When GeSi₂Sn (P4̄m2, No. 115) is calculated with DFT-PBEsol, the arithmetic mean of the Voigt and Reuss shear moduli is 45.18 GPa, the VRH Young's modulus is 111.4 GPa, the second-order elastic constant C11 is 134.8 GPa, the second-order elastic constant C12 is 24.99 GPa, the second-order elastic constant C13 is 47.43 GPa and the second-order elastic constant C33 is 115.3 GPa.